Q: What does Stillinger-Weber (force field) give for CdHgSe2 [Cm, monoclinic]?
A: The lowest optical phonon frequency at Γ (imaginary shown as negative) is 53.23 cm^-1.

Task: estimate the r²SCAN result for Heusler Au2InZr [Fm-3m, cubic].
Answer: lowest optical phonon frequency at Γ (imaginary shown as negative) 82.13 cm^-1, EPC constant λ 0.546 and conduction-electron mean free path at 300 K 5.891 nm

Task: estimate the vdW-DF-cx result for GaV [Cmmm, orthorhombic].
Answer: lowest optical phonon frequency at Γ (imaginary shown as negative) 178.7 cm^-1

Q: What does GGA-PBEsol give for Ag2GaInO4 [Pnnm, orthorhombic]?
A: The lowest optical phonon frequency at Γ (imaginary shown as negative) is 31.01 cm^-1.

Q: What does r²SCAN give for LuPd [Cmcm, orthorhombic]?
A: The lowest optical phonon frequency at Γ (imaginary shown as negative) is 84.46 cm^-1.

Task: estimate the HSE result for Mn2Sb2Sr [P-3m1, trigonal] (remark: not the ground state; doubtful: it relaxed to a cell whose proportions differ from the given one's by over 8%).
Answer: lowest optical phonon frequency at Γ (imaginary shown as negative) 64.25 cm^-1

Task: estimate the GGA-PBEsol result for Sc2Cd2C [R-3m].
Answer: lowest optical phonon frequency at Γ (imaginary shown as negative) 53.19 cm^-1, phonon contribution to the basal-plane electrical resistivity at 300 K 22.14 micro-ohm cm, phonon-induced electrical resistivity in the c direction at 300 K 51.20 micro-ohm cm, EPC constant λ 0.424 and conduction-electron mean free path at 300 K 5.851 nm

Q: What does DFT-LDA give for AgCNO [P21/m, monoclinic] (-4.5% uniaxial strain along [100]) (remark: doubtful: it relaxed to a cell whose proportions differ from the given one's by over 8%)?
A: The lowest optical phonon frequency at Γ (imaginary shown as negative) is 34.42 cm^-1.

Task: estimate the r²SCAN result for FePS [P21/c].
Answer: lowest optical phonon frequency at Γ (imaginary shown as negative) 203.3 cm^-1

Task: estimate the r²SCAN result for delafossite CuGaO2 [R-3m].
Answer: lowest optical phonon frequency at Γ (imaginary shown as negative) 132.9 cm^-1, mean κ_lat (T = 300 K) 32.31 W/mK, κph(300 K) perpendicular to the c axis 24.34 W/mK and mean phonon thermal conductivity κph at 300 K, excluding phonon-isotope scattering 32.96 W/mK

Task: estimate the r²SCAN result for BaO4Sr3 [Pm-3m, cubic].
Answer: lowest optical phonon frequency at Γ (imaginary shown as negative) 86.60 cm^-1, mean κ_lat (T = 300 K) 4.398 W/mK and mean phonon thermal conductivity κph at 300 K, excluding phonon-isotope scattering 4.405 W/mK

Q: What does PET-OMAD-S (machine-learned potential) give for CuW4 [I4/m, tetragonal]?
A: The lowest optical phonon frequency at Γ (imaginary shown as negative) is 128.0 cm^-1.

Task: estimate the r²SCAN result for AlIn2N5Sc2 [R3m, rhombohedral] (on the lattice of Y2Sc2AlN5).
Answer: lowest optical phonon frequency at Γ (imaginary shown as negative) 80.32 cm^-1

Task: estimate the MACE-MPA-0 (machine-learned potential) result for B3N2P [Imm2, orthorhombic] (+3.6% biaxial strain in the (100) plane, other dimensions held).
Answer: lowest optical phonon frequency at Γ (imaginary shown as negative) 305.6 cm^-1

Q: What does GGA-PBEsol give for AlTa2Zn [Amm2, orthorhombic] (+3% biaxial strain in the (001) plane, other dimensions held)?
A: The lowest optical phonon frequency at Γ (imaginary shown as negative) is 61.35 cm^-1.

Task: estimate the HSE result for Ca2NPSr [P4/mmm, tetragonal].
Answer: lowest optical phonon frequency at Γ (imaginary shown as negative) -59.36 cm^-1

Task: estimate the GGA-PBEsol result for Ta2AsP [Imm2].
Answer: lowest optical phonon frequency at Γ (imaginary shown as negative) 131.1 cm^-1

Q: What does GGA-PBEsol give for As2Ga6N3P [P31m, trigonal]?
A: The lowest optical phonon frequency at Γ (imaginary shown as negative) is 76.23 cm^-1.

Q: What does r²SCAN+rVV10 give for NbWSe4 [Cm] (on the lattice of NbWTe4)?
A: The lowest optical phonon frequency at Γ (imaginary shown as negative) is -50.71 cm^-1.

Task: estimate the DFT-LDA result for HfIrMgRh [F-43m, cubic].
Answer: lowest optical phonon frequency at Γ (imaginary shown as negative) 158.8 cm^-1

Q: What does GGA-PBEsol give for GaLaNSi [P4/nmm, tetragonal]?
A: The lowest optical phonon frequency at Γ (imaginary shown as negative) is 73.37 cm^-1.

Q: What does GGA-PBEsol give for Ca3CuSr [Pm-3m, cubic]?
A: The lowest optical phonon frequency at Γ (imaginary shown as negative) is 49.83 cm^-1, the EPC constant λ is 0.121 and the conduction-electron mean free path at 300 K is 17.11 nm.

Task: estimate the SOGGA result for CuTiZr2 [P4/mmm, tetragonal].
Answer: lowest optical phonon frequency at Γ (imaginary shown as negative) 117.2 cm^-1

Q: What does rVV10 give for HfSnSe2Te2 [P-3m1]?
A: The lowest optical phonon frequency at Γ (imaginary shown as negative) is 22.04 cm^-1.

Task: estimate the r²SCAN result for Ba3Lu4O9 [R3, rhombohedral] (+2.4% biaxial strain in the (10-10) plane, other dimensions held).
Answer: lowest optical phonon frequency at Γ (imaginary shown as negative) 31.82 cm^-1, relative permittivity εr (electronic contribution, averaged over directions) 3.953 and directionally averaged long-wavelength refractive index 1.988

Task: estimate the vdW-DF result for Cl6CsGeK [F-43m, cubic].
Answer: lowest optical phonon frequency at Γ (imaginary shown as negative) 45.52 cm^-1

Task: estimate the rVV10 result for CaClSTl [R3m, rhombohedral].
Answer: lowest optical phonon frequency at Γ (imaginary shown as negative) 61.01 cm^-1

Task: estimate the MACE-MPA-0+D3(BJ) (machine-learned potential) result for P2Se3 [P-3m1, trigonal].
Answer: lowest optical phonon frequency at Γ (imaginary shown as negative) 70.32 cm^-1

Task: estimate the GGA-PBEsol result for Hf4Nb4InSn [Cmmm].
Answer: lowest optical phonon frequency at Γ (imaginary shown as negative) 69.41 cm^-1

Q: What does GGA-PBEsol give for Bi3Br2ISr6 [C2/m, monoclinic]?
A: The lowest optical phonon frequency at Γ (imaginary shown as negative) is 31.33 cm^-1.

Q: What does GGA-PBEsol give for MnP4Ru [P2/m, monoclinic]?
A: The lowest optical phonon frequency at Γ (imaginary shown as negative) is 172.9 cm^-1.

Task: estimate the PET-OMat-S+D3(BJ) (machine-learned potential) result for I4InNa [I-4, tetragonal].
Answer: lowest optical phonon frequency at Γ (imaginary shown as negative) 24.59 cm^-1